Q: What does LDA give for the (100) surface of W2Mo9 (space group C2/m) (9.6 Å film)?
A: The work function is 4.21 eV.

Q: What does LDA give for the neutral hydrogen interstitial in Ca3SrZn8 (space group P3m1, #156) (36-atom cell, from the pure elements) (remark: doubtful: it includes the strain energy of another functional's geometry)?
A: The defect formation energy is -0.49 eV.

Task: estimate the r2SCAN+SOC result for a manganese-for-silicon substitution (site 1 of 2) in Pd2Si (space group P-62m, #189) (16.7% Mn).
Answer: density of states within about 0.4 eV of the Fermi level 0.309 states/eV per atom, net spin moment of the cell 4.773 μB, largest spin moment on one atom 4.192 μB and largest orbital moment on one atom, in size 0.005 μB

Q: What does GGA-PBEsol give for the (1 1 0) surface plane of Fe4MnNi5 (space group P4/m, #83) (15.6 Å film)?
A: The work function is 4.30 eV.

Q: What does DD-RSH-CAM give for a neutral Ge vacancy in YScGe2O7 (space group C2) (33-atom cell)?
A: The theoretical widest gap near the Fermi level is 5.370 eV, the theoretical gap between filled and empty levels is 5.370 eV, the net spin moment of the cell is 4 μB and the largest spin moment on one atom is 0.911 μB.

Task: estimate the HSE result for O4VZr (space group P2/c, #13) (remark: doubtful).
Answer: theoretical widest gap near the Fermi level 2.370 eV

Q: What does GGA-PBEsol give for Ag6Al2La (space group P4/mmm, #123)?
A: The density of states within about 0.4 eV of the Fermi level is 0.440 states/eV per atom.

Q: What does MACE-MPA-0 (machine-learned potential) give for the (1 1 0) surface plane of HgO2Rb2 (space group I4/mmm, #139) (8.7 Å film)?
A: The surface energy is 0.19 J/m².

Q: What does SevenNet-l3i5 (machine-learned potential) give for the (001) surface of KAlS2 (space group C2/c) (5.1 Å film) (remark: doubtful: the cells may differ in a second way, such as a distortion that only some of them made, so their differences needn't come from the stated change)?
A: The surface energy is 0.30 J/m².

Task: estimate the r²SCAN result for AuPt9V2 (space group P4/mmm, #123).
Answer: density of states within about 0.4 eV of the Fermi level 0.887 states/eV per atom, spin polarisation near the Fermi level 29.36 % and largest spin moment on one atom 1.372 μB

Q: What does GGA-PBEsol give for the (11-20) surface plane of Bi2CdK4 (space group R-3m, #166) (12.2 Å film)?
A: The surface energy is 0.24 J/m².

Q: What does RS-DDH give for a neutral missing gallium atom in GaLi2Se4Tl (space group I-4, #82) (64-atom cell)?
A: The theoretical widest gap near the Fermi level is 1.109 eV, the theoretical gap between filled and empty levels is 1.109 eV, the net spin moment of the cell is 1 μB and the largest spin moment on one atom is 0.172 μB.